Simulation summary

Within ωB97M-V//ωB97X-D3(BJ), gaseous W(CO)4(thf) (name: tetracarbonyl(tetrahydrofuran)tungsten) is found to have a change in the cation's energy on relaxing from the neutral's geometry of -0.28 eV and a change in the anion's energy on relaxing from the neutral's geometry of -0.28 eV. gaseous VH(NHMe)3 (name: hydridotris(methylamido)vanadium) was studied in ωB97M-V//ωB97X-D3(BJ), where its change in the cation's energy on relaxing from the neutral's geometry equals -0.77 eV.